DFT results

[PET-MAD-S 1.6 (machine-learned potential)] Ti2Ba3O7 (Fmm2), -1% biaxial strain in the (001) plane: strain energy per atom = 2.438 meV/atom, ⟨σ∥⟩ (tension positive) = -2.781 GPa